HSE06+D3 predicts that Y2Bi4S9 (No. 12) has a computed minimum direct band gap of 2.32 eV, a computed band gap including spin-orbit coupling of 1.53 eV, a mass per unit volume of 5.85 g cm⁻³ and an energy above the convex hull of competing phases of 74 meV per atom.
the study of adsorption in HSE06+D4 (starting from r2SCAN+rVV10's structures) gives the (0 0 1) face of Ba3Pb2O3 (No. 139) (remark: on one of two sides that nearly tie) an energy change on hydrogen adsorption using the HSE06 hybrid functional with Grimme's D4 dispersion of 0.62 eV.